{"compound": "Al4MnGd", "space_group": "Pmma", "method": "r²SCAN", "Fermi velocity (RMS average) [10⁵ m/s]": 3.84, "intraband plasma frequency for a-axis polarisation [eV]": 2.75, "ω_p,b [eV]": 2.66, "plasma energy along the c direction [eV]": 2.68}
{"compound": "Al4FeMn3", "space_group": "P4/mmm", "method": "r²SCAN", "Fermi velocity (RMS average) [10⁵ m/s]": 3.79, "intraband plasma frequency for a-axis polarisation [eV]": 3.21, "ω_p,b [eV]": 3.21, "plasma energy along the c direction [eV]": 4.42}
{"compound": "InIrGd", "space_group": "P-62m", "method": "r²SCAN", "Fermi velocity (RMS average) [10⁵ m/s]": 2.87, "intraband plasma frequency for a-axis polarisation [eV]": 2.05, "ω_p,b [eV]": 2.05, "plasma energy along the c direction [eV]": 3.17}